DFT results

Crystal; Symmetry; Functional; Result
TeAt3; C2/m; r2SCAN+rVV10; formation energy 0.0 eV per atom
Fe2V3Sb(PO4)6; P1, triclinic; r2SCAN+U; "modulus of elasticity in shear 56.8 GPa; elastic modulus 150 GPa; Poisson's ratio σ 0.32; density 3.58 g/cm^3; hydrostatic bulk modulus 140 GPa; universal elastic anisotropy index 0.12"